Computed values

* gaseous Hf(MeCp)(NMe2), name: (dimethylamido)(methylcyclopentadienyl)hafnium: ωB97X-D3(BJ) (remark: a ground state's spin is unsure) Hirshfeld charge on the Hf atom 0.33 e, Hirshfeld charge on the methylcyclopentadienyl ligand -0.12 e, Hirshfeld charge on the dimethylamido ligand -0.22 e
* gaseous HfEtCl, name: chloro(ethyl)hafnium: ωB97X-D3(BJ) Hirshfeld charge on the Hf atom 0.40 e, Hirshfeld charge on the ethyl ligand -0.17 e, Hirshfeld charge on the Cl atom -0.23 e
* gaseous Hf(NMe2)(OH)⁺, doublet, cation of: (dimethylamido)(hydroxo)hafnium: ωB97X-D3(BJ) Hirshfeld charge on the Hf atom 1.00 e, Hirshfeld charge on the dimethylamido ligand 0.09 e, Hirshfeld charge on the hydroxo ligand -0.09 e, Hirshfeld spin population on the Hf atom 0.96, Hirshfeld spin population on the dimethylamido ligand 0.02, Hirshfeld spin population on the hydroxo ligand 0.01
* gaseous HfFCl3⁺, doublet, cation of: trichlorofluorohafnium: ωB97X-D3(BJ) Hirshfeld charge on the Hf atom 0.99 e, Hirshfeld charge on the F atom -0.19 e, least positive Hirshfeld charge on one Cl atom -0.05 e, most positive Hirshfeld charge on one Cl atom 0.13 e, Hirshfeld spin population on the Hf atom 0.00, Hirshfeld spin population on the F atom 0.00